Simulation summary

Crystal & Space group & Case & Theory & Theoretical E$_{g}$ [eV] \\
\hline
Cd2SeTe & R3m & - & HSE06@PBE & 0.9 \\
Fe2CoPd & P4/mmm & -3% biaxial strain in the (001) plane & DFT-PBEsol & 0.0 \\
Zr$_{3}$Ge$_{3}$N$_{8}$ & R3, no. 146 & in the unit cell of Zr$_{3}$Si$_{3}$N$_{8}$ & HSE06@PBE & 3.6 \\
W$_{2}$TeSe$_{3}$ & - & two-dimensional structure & DFT-HSE06 & 1.9 \\
SrAl$_{2}$HfO$_{6}$ & I-42m, no. 121 & in the unit cell of BaAl$_{2}$HfO$_{6}$ & mBJ & 4.8 \\
LiScS$_{2}$ & P-6m2, no. 187 & - & HSE03 & 1.8 \\
SnSi3O8 & Cmmm & - & DFT-HSE06 & 5.7 \\
HfNb3N4 & R-3m & - & SCAN & 0.0 \\